tetragonal CsNaHgTe2 [#119]; GGA-PBEsol; Debye characteristic temperature from elastic data: 134.8 K
Fr2BaSrF6 [Fm-3m], +2% biaxial strain in the (111) plane; HSE06; calculated band-gap energy: 7.36 eV